Calculated properties

At the LAK on r2SCAN geometries level, a Zn atom (bonded to 4 O; 3.25 Å from the defect) at an O vacancy holding one H (charge +1; as H on metal; the missing O was bonded to 1 Ga and 3 Zn; nearest metals Zn at 1.7 Å, Zn at 1.9 Å, Zn at 2.2 Å, Ga at 2.9 Å and Zn at 2.9 Å) in amorphous In-Ga-Zn oxide (In:Ga:Zn = 1:3:6) (remark: such values missed their lab check; a learned potential made the glass) shows a QCC C_Q for Zn-67 of 21.3 MHz.